Simulation summary

## tetragonal Co$_3$Ga$_2$ [P4/mmm], (110) face, film thickness 5.9 Å
DFT (PBEsol) results
net magnetization: 0.5 μB/atom

## monoclinic Y$_2$Cr$_2$CSi$_2$ [C2/m], (100) face, film thickness 4.3 Å
r2SCAN meta-GGA results
net magnetization: 1.2 μB/atom

## Ni3Cu [C2/m], (010) surface, 7.4 Å film
DFT (PBEsol) results
net magnetization: 0.4 μB/atom

## orthorhombic Co$_3$Pd$_2$Ni$_3$ [Pmmm]
DFT (PBEsol) results
net magnetization: 1.0 μB/atom